orthorhombic lanthanum indium bismuth nitride La4InBiN (Cmcm); r²SCAN+rVV10; In 5p orbital occupancy per atom: 2.3; centre of gravity of the occupied In 5p states with respect to the Fermi energy: -1.15 eV; Bi 6s orbital occupancy per atom: 1.6; centre of gravity of the occupied Bi 6s states with respect to the Fermi energy: -11.01 eV; Bi 6p orbital occupancy per atom: 3.7; centre of gravity of the occupied Bi 6p states with respect to the Fermi energy: -2.57 eV
hexagonal MgRh6SiAs3 (P-6m2); r²SCAN; As 4p orbital occupancy per atom: 3.5; centre of gravity of the occupied As 4p states with respect to the Fermi energy: -4.93 eV